Calculated properties

Q: What does r2SCAN+U give for Cr2O(PO4) in C2/c?
A: The maximum local moment m_max is 3.05 μ_B, the volume magnetization μ0M is 0.00 T and the min(E_non-FM) − EFM is -96 meV per magnetic atom.

Task: estimate the r²SCAN result for AgAuSe in C2/m.
Answer: heat of formation -0.1 eV/atom

Task: estimate the r²SCAN result for TbNi₂Ir₃ in P6/mmm, No. 191 (remark: 4f moments left out).
Answer: magnetic moment 0.0 μB per atom

Q: What does r²SCAN give for Fe₄Si in I4/m, No. 87 (spin polarisation off)?
A: The heat of formation is 0.4 eV/atom.

Q: What does r²SCAN give for perovskite terbium manganite?
A: The bulk modulus B is 174 GPa.
When it is measured, the bulk modulus is 188 GPa (orthorhombic, 298 K, Birch-Murnaghan fit, K0' free, high-pressure synchrotron XRD).

Task: estimate the r²SCAN result for germanium oxide in Fdd2, No. 43.
Answer: theoretical electronic band gap 4.3 eV
When GeO2 (rutile, P42/mnm) is measured, the band gap is 4.6 eV.

Q: What does r²SCAN give for Cd₅Te₄S in P3m1, No. 156?
A: The high-frequency dielectric constant ε∞ (r2SCAN) is 7.09.

Task: estimate the r2SCAN+rVV10 result for beta′-As2Te3 in P21/m.
Answer: heat of formation 0.0 eV/atom
When As2Te3 (C2/m) is measured, the formation enthalpy is -9 kcal/mol (298 K).

Q: What does r²SCAN give for Ta₂Ga in I4/mcm, No. 140?
A: The heat of formation is -0.3 eV/atom.

Q: What does the Bethe-Salpeter equation for an X-ray absorption spectrum (on r2SCAN's bands) give for brownmillerite dicalcium aluminate (remark: at one of O's 3 sites)?
A: The σ_abs at the first O K-edge XAS peak (BSE) is 1.74 Mb.

Q: What does DD-r2SCANH with spin-orbit coupling give for TlLuS₂ in R3̄m, No. 166?
A: The theoretical electronic band gap is 1.9 eV.

Q: What does r²SCAN give for Hf6CN2 in P-31m?
A: The avg. imaginary dielectric constant from band-to-band transitions (800–2500 nm) is 18.8, the volume-normalized absorption cross-section of a small spherical particle in water, averaged over λ = 700–1350 nm is 9.7 μm² per μm³ and the volume-normalized absorption cross-section of a small spherical particle in water, averaged over λ = 400–700 nm is 16.0 μm² per μm³.

Task: estimate the r²SCAN result for Sc₃C in C2/m, No. 12.
Answer: bulk modulus B 74 GPa

Q: What does r²SCAN give for TlUO₂(HSeO₃)(SeO₃) in P2₁/c, No. 14?
A: The MFP below which phonons contribute 50% of κ_lat at room temperature (r²SCAN, BTE) is 9.8 nm and the τ_4ph⁻¹/τ_tot⁻¹ for heat-carrying modes (r2SCAN-BTE, T = 300 K) is 29.9 %.

Task: estimate the r²SCAN result for the (112) surface plane of Ta₄FeGa in P4/mcc, No. 124.
Answer: electron work function 4.2 eV

Q: What does r²SCAN give for Gd₃YO₆ in R3̄, No. 148?
A: The ρ is 7.00 g/cm^3, the energy relative to competing phases is 15 meV atom⁻¹ and the cohesive energy is 7.06 eV/atom.